DFT results

compound, space group, theory, states at the Fermi level [per eV per atom]
orthorhombic Pd6ZrSc5, "Immm, orthorhombic", r2SCAN, 0.73